bare (0001)-oriented ruthenium surface, C atom (bonded to 3 H and C; one of 2 alike) of intact adsorbed AlMe2(OiPr), coverage 0.99 per nm² by PBEsol ΔSCF on r2SCAN+rVV10 geometries (remark: not checked against measurements; at best metastable, as a reacted form is lower) -> core-level C 1s binding-energy shift (relative to C bonded to 3 H and C in gaseous AlMe2(OiPr), after adding the adsorbate-free surface's work function) -0.48 eV
amorphous phase of In-Ga-Zn-O with 1:1:4 cation stoichiometry, O atom (bonded to 2 In and 2 Zn; to 2 In, 1 Ga and 1 Zn without the defect; 3.96 Å from the defect) at interstitial H (charge -1; as H on metal; nearest metals Zn at 1.6 Å, Zn at 1.7 Å, Zn at 2.9 Å, Ga at 3.2 Å and In at 3.5 Å) by r²SCAN (remark: such values missed their lab check; a learned potential made the glass; usually not the lowest form at this charge; includes a lasting rearrangement of the glass) -> quadrupole coupling C_Q of ¹⁷O 3.62 MHz, field-gradient asymmetry η 0.80
dinickel silicide (Ni$_2$Si) (No. 62), freestanding 0.49 nm (100) film, 12 atomic layers, both faces Ni-terminated and cut 0.63 Å above the next Ni layer, 300 K, current along [001] by RPBE on rescaled r2SCAN geometries (remark: not checked against measurements) -> ballistic conductance per width 5.06 G₀/nm, ballistic conductance per cross-sectional area 0.780 ×10¹⁵ S/m², ratio to the bulk's ballistic conductance per area 1.32, ratio to the bulk's conductivity (at the same constant relaxation time) 1.05
adsorbate-free α-Al$_2$O$_3$(0001), reaction Al(acnac)2* + Hacnac(g) → Al(acnac)3* + H* (on O) (acnac = 4-iminopent-2-en-2-olate) at a top Al atom (originally bonded to 3 O), 1.37 nm² cell by r2SCAN+rVV10 (remark: not checked against measurements; a state may be metastable; crowded by its periodic images) -> reaction energy of the ligand's uptake -1.72 eV
antimony interstitial in amorphous Si$_2$N$_2$O, charge +1, Fermi level at mid-gap, mean over cells' lowest sites by r²SCAN (remark: not checked against measurements; a learned potential made the glass; the guest binds to a flaw of the glass in some cells) -> solution energy (against bulk Sb) 2.79 eV, solution energy (against a free Sb atom) 0.25 eV
a single Cu adatom at an A step (with a square microfacet), with W in every second site of its edge, of Cu(111) by transition-state theory on PBEsol (remark: the same calculation in r2SCAN+rVV10 missed its lab check on barriers; the added element's arrangement is assumed; the prefactor is assumed, and may be tenfold off) -> rate per path of descending the step by exchange (25 °C) 1.2e+10 s⁻¹, rate per path of descending the step by exchange (100 °C) 3.5e+10 s⁻¹
H$_2$S on the diamond (100) (2×1) reconstructed surface with each dimer atom capped by one H, coverage 0.99 per nm², intact by ωB97M-V//r2SCAN+rVV10 (remark: not checked against measurements) -> adsorption energy (negative if bound) -0.18 eV
O diffusion along the Cu(111)/Ti-terminated TiN(111) coincidence interface, matched at 4:3 surface cells, rotated by 30°, TiN strained by -2.4% and -2.4% by r²SCAN (remark: this method missed its lab check; an idealized interface) -> activation energy including any defect formation (along [-101]) 0.80 eV, activation energy including any defect formation (along [1-21]) 0.80 eV, activation energy in the easiest direction minus the bulk's 0.20 eV, activation energy in the easiest direction minus the bulk's, plus the segregation energy -2.86 eV